DFT results

At the optB88-vdW//rev-vdW-DF2 level, the reaction Rh(C2H4)2(acac)* → Rh(C2H4)2* + acac* on Rh(211) precovered with 11.2 B per nm² (1.78 nm² cell, acac: acetylacetonate) (remark: the same calculation in rev-vdW-DF2 missed its lab check on clean surfaces' barriers; DFT didn't follow the whole path; it binds differently on the clean surface) shows an energy of the transition state less that on the clean surface, both relative to the gas of 0.22 eV.
At the r2SCAN+rVV10//rev-vdW-DF2 level, the reaction HCOOH* → HCO* + OH* on Mo(110) precovered with 1.7 PhEt per nm² (1.75 nm² cell, PhEt: ethylbenzene) (remark: the same calculation in rev-vdW-DF2 missed its lab check on clean surfaces' barriers; the search may have missed a lower arrangement of the layer; the clean surface's cell may differ in width) shows an energy of the transition state less that on the clean surface, both relative to the gas of 0.11 eV.